{"compound": "TiO2", "space_group": "P42/nmc", "system": "on the lattice of HfO2", "method": "mBJ", "hole effective mass (harmonic mean over directions) [m₀]": 1.516, "experiment": "unstrained TiO2 (anatase, I41/amd): hole mass = 0.8 m_e (298 K)"}